Calculated properties

C-centred dangling bond with Si₃ back-bonds near the nitrogen-incorporated SiO2/4H-SiC polar-face interfaces, 1.0 Å into the 4H-SiC from interface 2, the C face, (000-1), of 4H-SiC against nitrided SiO2 by HSE06 (remark: one site in one model; this method failed its lab check) -> vertical transition level for charge 0 to -1 above the VBM of 4H-SiC 2.37 eV, relaxation energy after the vertical transition from charge 0 to -1 0.66 eV, vertical transition level for charge -1 to 0 above the VBM of 4H-SiC 1.05 eV, relaxation energy after the vertical transition from charge -1 to 0 0.66 eV, configuration coordinate displacement ΔQ for the 0/-1 transition 1.7 amu^½ Å